{"formula": "reaction Rh(CH₂CHCH₂)₂(CH₂CHCH)* → Rh(CH₂CHCH₂)₂* + CH₂CHCH* on Si-terminated MnP-type RhSi(011) (axes b < a < c)", "xc": "rev-vdW-DF2", "remark": "this method puts whole depositions too far uphill", "reaction energy at infinite separation of the adsorbed species [eV]": -0.74}
{"formula": "elementary step CH₃CHCH* + * → CH₃CCH* + H* on TaSi₂(101̄2) with Si termination", "xc": "RPBE//rev-vdW-DF2", "remark": "not checked against measurements", "reaction energy at infinite separation of the adsorbed species [eV]": 0.10}